Crystal & Space group & Method & Theoretical least direct gap [eV] & Theoretical band gap with spin-orbit coupling [eV] & Theoretical least direct gap with spin-orbit coupling [eV] \\
\hline
NaHgAsO$_4$ & #63 & HSE06 hybrid DFT & 3.44 & 2.92 & 3.45 \\
InGaTe3 & Cc & HSE06 hybrid DFT & 1.43 & 1.17 & 1.22 \\